{"compound": "O-site N dopant in low-density a-InGaZnO4 (5.24 g/cc)", "system": "at an O site with original bond lengths of 1.84 and 1.84 Å (Ga–O) and 2.04 Å (Zn–O)", "method": "DFT (r2SCAN)", "remark": "a learned potential made the glass; not checked against measurements, and a related check on crystals missed; a single hole may be bound too weakly; one site in one model", "effective U of the defect [eV]": 0.71}
{"compound": "C vacancy near the interface of SiO2 on 4H-SiC(11-20)", "system": "0.8 Å into the 4H-SiC from interface 2, at a site bonded to 1 O + 3 Si", "method": "hybrid DFT (HSE06)", "remark": "one site in one model; the defect moves or rebonds away from this site; includes a wider rearrangement of the stack; this method missed its lab check", "effective Hubbard correlation energy U of the defect at charge +1 [eV]": -0.36, "effective Hubbard correlation energy U of the defect at charge 0 [eV]": 1.79, "effective Hubbard correlation energy U of the defect at charge -1 [eV]": -0.11}
{"compound": "STHs (O-O peroxide defect, q = +2) in a-In-Ga-O (In/Ga = 3/1)", "system": "in the few-Å vicinity of a VBM O atom, initially threefold coordinated by In (2.01, 2.09, 2.11 Å)", "method": "hybrid DFT (HSE06)", "remark": "a learned potential made the glass; not checked against measurements, and a related check on crystals missed; a single hole may be bound too weakly; one site in one model", "effective U of the defect [eV]": -0.74}
{"compound": "near-interface oxygen vacancy in a-Al2O3/a-In3GaZn2O8", "system": "at a depth of 3.2 Å in amorphous Al2O3 from interface 2, 3-fold coordinated by Al", "method": "hybrid DFT (HSE06)", "remark": "one site in one model; a nearby site is lower; a lower state of another sort isn't counted; not converged with the cell's size; a lower structure may be missing; this method missed its lab check", "effective Hubbard correlation energy U of the defect at charge +1 [eV]": -1.35}
{"compound": "nitrogen incorporated in place of oxygen in an amorphous In-Zn-O network (In-to-Zn ratio of 1 to 5)", "system": "at an O site with original Zn–O bond lengths of 1.94, 1.94, 2.03 and 2.14 Å", "method": "hybrid DFT (HSE06)", "remark": "a learned potential made the glass; not checked against measurements, and a related check on crystals missed; a single hole may be bound too weakly; one site in one model", "effective U of the defect [eV]": 0.06}
{"compound": "silicon monovacancy near the interface of SiO2 with the (110) face of silicon", "system": "6.7 Å on the Si side of interface 1, site bonded to 4 Si atoms", "method": "HISS", "remark": "one site in one model; the same calculation in HSE06 missed its lab check", "effective Hubbard correlation energy U of the defect at charge 0 [eV]": 0.28}
{"compound": "N on O's site in amorphous In-Ga-Zn oxide (In:Ga:Zn = 2:1:1)", "system": "at an O site originally bonded to Ga at 1.87 Å, In at 2.05 Å, In at 2.14 Å", "method": "DFT (r2SCAN)", "remark": "a learned potential made the glass; not checked against measurements, and a related check on crystals missed; a single hole may be bound too weakly; one site in one model; the holes would rather be in the valence band", "effective U of the defect [eV]": 1.07}
{"compound": "a-InGaZnO (In:Ga:Zn = 3:2:1) with one O atom replaced by N", "system": "at an O site originally bonded to Ga at 1.88 Å, Zn at 2.15 Å, In at 2.17 Å, Ga at 2.25 Å", "method": "hybrid DFT (HSE06)", "remark": "a learned potential made the glass; not checked against measurements, and a related check on crystals missed; a single hole may be bound too weakly; one site in one model", "effective U of the defect [eV]": 0.10}
{"compound": "molecule of O2 occupying an interstice of the amorphous In2O3 network", "system": "site beside a cavity, triplet O2 when q = 0, no metal–O bond at either end", "method": "HSE06 (relaxed in HSE06)", "remark": "a learned potential made the glass; not checked against measurements, and a related check on crystals missed; one site in one model", "effective U of the defect [eV]": 0.41}
{"compound": "O vacancy near the interface of monoclinic HfO2(001) on amorphous SiO2", "system": "at a depth of 6.2 Å in amorphous SiO2 from interface 2, 2-fold coordinated by Si", "method": "hybrid DFT (HSE06)", "remark": "one site in one model; includes a wider rearrangement of the stack; not converged with the cell's size; this method missed its lab check", "effective Hubbard correlation energy U of the defect at charge +1 [eV]": -1.09}
{"compound": "interstitial O in amorphous In-Ga-O with an In/Ga atomic ratio of 2/1", "system": "site relaxing to an O–O peroxide dimer in the 0 charge state, with neighbors Ga at 2.07 Å and In at 2.31 and 2.55 Å on one end, In at 2.14 and 2.19 Å on the other", "method": "DD-PBE0", "remark": "a learned potential made the glass; not checked against measurements, and a related check on crystals missed; a single hole may be bound too weakly; one site in one model", "effective U of the defect [eV]": -1.15}
{"compound": "an interstitial O2 molecule in amorphous Ga2O3", "system": "at a site beside a void where it rests at charge 0 as a triplet O2 molecule, with O bonded to no metal, and O bonded to no metal", "method": "HSE06 (relaxed in HSE06)", "remark": "a learned potential made the glass; not checked against measurements, and a related check on crystals missed; one site in one model", "effective U of the defect [eV]": 0.07}
{"compound": "V_O near the Al2O3/Ge(001) interface", "system": "depth 3.5 Å in a-Al2O3 from interface 1, top Ge(001) face/Al2O3, site bound to 3 Al", "method": "TASK", "remark": "one site in one model; includes a wider rearrangement of the stack; not converged with the cell's size; a lower structure may be missing; the same calculation in HSE06 missed its lab check", "effective Hubbard correlation energy U of the defect at charge +1 [eV]": -1.65}
{"compound": "interstitial H near the interface of Al2O3 on As-terminated In0.5Ga0.5As(001)", "system": "0.3 Å into the amorphous Al2O3 from interface 2, the lower As-terminated (001) face of In0.5Ga0.5As against Al2O3, bonded to 1 O at charge +1, bonded to 2 Al at charge -1", "method": "hybrid DFT (HSE06)", "remark": "one site in one model; includes a wider rearrangement of the stack; the H stays a proton, with its electrons on the stack's own atoms; its depth differs with its charge; this method missed its lab check", "effective Hubbard correlation energy U of the defect at charge 0 [eV]": -0.54}
{"compound": "amorphous indium gallium zinc oxide (In:Ga:Zn = 1:4:1 in atomic ratio) with interstitial oxygen", "system": "at a site where it rests at charge 0 as a peroxide ion, with O bonded to Zn at 1.96 Å, Ga at 2.08 Å, and O bonded to Ga at 1.88 Å, Zn at 2.08 Å", "method": "DFT (r2SCAN)", "remark": "a learned potential made the glass; not checked against measurements, and a related check on crystals missed; a single hole may be bound too weakly; one site in one model", "effective U of the defect [eV]": -0.10}
{"compound": "unsaturated bond on a C atom bonded to three Si atoms, close to the interface of Al2O3 on 4H-SiC(0001)", "system": "1.0 Å into the 4H-SiC from its (000-1) carbon-face interface with Al2O3 (interface 2)", "method": "TASK", "remark": "one site in one model; the same calculation in HSE06 failed its lab check", "effective Hubbard correlation energy U of the defect at charge 0 [eV]": 1.35}
{"compound": "V_N near the Si2N2O/Si(001) interface", "system": "at a depth of 2.6 Å in amorphous Si2N2O from interface 2, 3-fold coordinated by Si", "method": "DFT (r2SCAN)", "remark": "one site in one model; the defect moves or rebonds away from this site; a lower state of another sort isn't counted; the same calculation in HSE06 missed its lab check", "effective Hubbard correlation energy U of the defect at charge 0 [eV]": 0.58}
{"compound": "nitrogen incorporated in place of oxygen in an amorphous In-Zn-O network (In-to-Zn ratio of 2 to 1)", "system": "O site originally coordinated by Zn (1.98 Å) and three In (2.12, 2.12 and 2.59 Å)", "method": "hybrid DFT (HSE06)", "remark": "a learned potential made the glass; not checked against measurements, and a related check on crystals missed; a single hole may be bound too weakly; one site in one model", "effective U of the defect [eV]": -0.09}
{"compound": "interstitial H near the Si(001)/Si4O5N2 interface", "system": "depth 5.5 Å in Si (interface 1), bonded to 2 Si in charge state +1 and to 1 Si in charge state -1", "method": "hybrid DFT (HSE06)", "remark": "one site in one model; its depth differs with its charge; this method missed its lab check", "effective Hubbard correlation energy U of the defect at charge 0 [eV]": -0.14}
{"compound": "interstitial O2 molecule in amorphous In-Ga-Zn oxide (In:Ga:Zn = 3:1:1)", "system": "void-edge site that at charge 0 holds triplet O2 bound end-on to In, O–In = 2.59 Å, distal O not bonded to a metal", "method": "DD-PBE0", "remark": "a learned potential made the glass; not checked against measurements, and a related check on crystals missed; one site in one model; includes a lasting rearrangement of the glass", "effective U of the defect [eV]": 0.37}
{"compound": "O_i near the interfaces of the HfO2/SiO2/Si(110) stack", "system": "0.7 Å into the amorphous SiO2 from interface 3, the second interface of SiO2 with HfO2, bonded to 1 Hf + 1 O at charge 0, bonded to 3 Hf at charge -2", "method": "TASK", "remark": "one site in one model; a lower state of another sort isn't counted; the defect moves or rebonds away from this site; its depth differs with its charge; the same calculation in HSE06 missed its lab check", "effective Hubbard correlation energy U of the defect at charge -1 [eV]": 0.25}
{"compound": "interstitial O in amorphous In-Ga-Zn oxide (In:Ga:Zn = 2:3:1)", "system": "at a site where it rests at charge 0 as a peroxide ion, with O bonded to Ga at 1.95 Å, In at 2.11 Å, and O bonded to Ga at 2.09 Å, In at 2.17 Å, In at 2.27 Å", "method": "HISS", "remark": "a learned potential made the glass; not checked against measurements, and a related check on crystals missed; a single hole may be bound too weakly; one site in one model; a lower form of another sort isn't counted", "effective U of the defect [eV]": -1.62}
{"compound": "a-InGaZnO (In:Ga:Zn = 2:2:1) with one O atom replaced by N", "system": "substitution at O sites coordinated to 2 In and 1 Ga, mean of 3 sites", "method": "hybrid DFT (HSE06)", "remark": "a learned potential made the glass; not checked against measurements, and a related check on crystals missed; a single hole may be bound too weakly", "effective U of the defect [eV]": 0.13}
{"compound": "near-interface oxygen vacancy in a-HfO2/a-InGaZn4O7", "system": "3.1 Å from interface 2 in a-HfO2, coordinated by 3 Hf and 1 Zn", "method": "hybrid DFT (HSE06)", "remark": "one site in one model; a nearby site is lower; a lower state of another sort isn't counted; not converged with the cell's size; a lower structure may be missing; this method missed its lab check", "effective Hubbard correlation energy U of the defect at charge +1 [eV]": -0.43}
{"compound": "near-interface oxygen vacancy in a-La2O3/a-HfO2", "system": "at a depth of 3.5 Å in amorphous La2O3 from interface 2, 4-fold coordinated by La", "method": "DFT (r2SCAN)", "remark": "one site in one model; a lower electronic state wasn't relaxed; a nearby site is lower; a lower state of another sort isn't counted; includes a wider rearrangement of the stack; not converged with the cell's size; a lower structure may be missing; the same calculation in HSE06 missed its lab check", "effective Hubbard correlation energy U of the defect at charge +1 [eV]": 0.24}
{"compound": "a-InGaZnO (In:Ga:Zn = 1:1:4) with one O atom replaced by N", "system": "at an O site with original Zn–O bond lengths of 1.99, 2.03, 2.04 and 2.09 Å", "method": "DD-PBE0", "remark": "a learned potential made the glass; not checked against measurements, and a related check on crystals missed; a single hole may be bound too weakly; one site in one model", "effective U of the defect [eV]": -0.13}
{"compound": "an interstitial O2 molecule in amorphous In-Ga-Zn oxide (In:Ga:Zn = 2:1:3)", "system": "mean over sites beside voids", "method": "HSE06 (relaxed in HSE06)", "remark": "a learned potential made the glass; not checked against measurements, and a related check on crystals missed", "effective U of the defect [eV]": 0.13}
{"compound": "V_N near the Al0.25Ga0.75N/GaN(0001) interface, with the Al0.25Ga0.75N pseudomorphic", "system": "1.6 Å into the GaN from interface 1 (Ga-face (0001) GaN against Al0.25Ga0.75N), site bonded to 4 Ga", "method": "hybrid DFT (HSE06)", "remark": "one site in one model; this method missed its lab check", "effective Hubbard correlation energy U of the defect at charge +2 [eV]": -0.09, "effective Hubbard correlation energy U of the defect at charge +1 [eV]": 2.67, "effective Hubbard correlation energy U of the defect at charge 0 [eV]": 0.07}
{"compound": "near-interface H_i at the GaN(0001)/Al2O3 interface", "system": "GaN side of interface 2, 5.1 Å in, N face (000-1) against Al2O3, bonds to 1 N when q = +1, to 3 Ga when q = -1", "method": "hybrid DFT (HSE06)", "remark": "one site in one model; this method missed its lab check", "effective Hubbard correlation energy U of the defect at charge 0 [eV]": -2.00}
{"compound": "interstitial O in amorphous Ga-Zn-O with an Ga/Zn atomic ratio of 5/1", "system": "site whose q = 0 optimized structure is a peroxide, cation distances 2.00 Å (Ga) and 2.32 Å (Zn) for one O, 1.89 and 1.93 Å (both Ga) for the other", "method": "DD-PBE0", "remark": "a learned potential made the glass; not checked against measurements, and a related check on crystals missed; a single hole may be bound too weakly; one site in one model", "effective U of the defect [eV]": -1.36}
{"compound": "amorphous indium gallium zinc oxide (In:Ga:Zn = 4:1:1 in atomic ratio) with interstitial oxygen", "system": "O_a–O_b peroxo species when q = 0, r(O_a–In) = 2.12, 2.29 Å, r(O_b–Ga) = 2.07 Å, r(O_b–In) = 2.17, 2.49 Å", "method": "HISS", "remark": "a learned potential made the glass; not checked against measurements, and a related check on crystals missed; a single hole may be bound too weakly; one site in one model; includes a lasting rearrangement of the glass", "effective U of the defect [eV]": -0.64}
{"compound": "interstitial O in amorphous Ga-Zn-O with an Ga/Zn atomic ratio of 2/1", "system": "site with a peroxide local minimum at q = 0, O–cation distances 1.85 Å (Ga) and 1.97 Å (Ga) at one end, 2.03 Å (Zn) and 2.13 Å (Ga) at the other", "method": "hybrid DFT (HSE06)", "remark": "a learned potential made the glass; not checked against measurements, and a related check on crystals missed; a single hole may be bound too weakly; one site in one model", "effective U of the defect [eV]": -1.82}